Calculated properties

According to HSE06 on r2SCAN geometries, an O atom (bonded to 3 In and 1 Ga; 3.38 Å from the defect) at interstitial H (charge -1; as H on metal; nearest metals In at 1.8 Å, In at 2.1 Å, Zn at 2.9 Å, In at 3.4 Å and In at 3.5 Å) in amorphous InGaZnO4 of low density (5.53 g/cm³) (remark: such values missed their lab check; a learned potential made the glass; usually not the lowest form at this charge) has an oxygen-17 quadrupolar coupling C_Q of -2.79 MHz.